Calculated properties

## YF3 in Pm-3m, (211) surface
DFT (r2SCAN) results
E_surf: 0.79 J/m²

## double perovskite bismuth nickel manganese oxide(10-1) in P21/c, monoclinic
r2SCAN+rVV10 results
E_surf: 1.19 J/m²

## trigonal Sr2AgIn3(01-13) in P3m1, trigonal
DFT (r2SCAN) results
E_surf: 0.62 J/m²

## Rb3Ta(O2)4 in I-42m, (101) surface
DFT (r2SCAN) results
E_surf: 0.33 J/m²

## Sc2RuIn in Fm-3m, (110) surface
DFT (r2SCAN) results
E_surf: 1.32 J/m²

## tetragonal HgTl5Te2(100) in I4/mcm, tetragonal
DFT (r2SCAN) results
E_surf: 0.23 J/m²

## cubic Y4NiAg(100) in F-43m, cubic, no spin
DFT (r2SCAN) results
E_surf: 1.18 J/m²

## Nb3NiSi3 in C2/m, (001) surface, no spin
DFT (r2SCAN) results
E_surf: 2.00 J/m²

## NaBi2FeO6 in R3, (0001) surface
r2SCAN+U results
remark: may be polar
E_surf: 0.95 J/m²

## pyrite-type zinc diselenide(201)
DFT (r2SCAN) results
E_surf: 0.34 J/m²

## orthorhombic Y3ThAs4(010) in Cmmm, orthorhombic
DFT (r2SCAN) results
E_surf: 0.79 J/m²

## Ti3PdAl4 in P4/mmm, (111) surface
DFT (r2SCAN) results
E_surf: 1.86 J/m²